{"compound": "Hf5Al2C3", "space_group": "R-3m, #166", "method": "DFT-r2SCAN", "average linear thermal expansion coefficient at 300 K [10⁻⁶/K]": 6.7, "average linear thermal expansion coefficient between 300 and 1000 K [10⁻⁶/K]": 7.5, "αL (full QHA, 300 K) [10⁻⁶/K]": 6.9, "average Gruneisen parameter at 300 K": 1.42, "isochoric temperature derivative of pressure at 300 K [MPa/K]": 3.1, "relative volume increase due to zero-point motion [% of volume]": 0.44}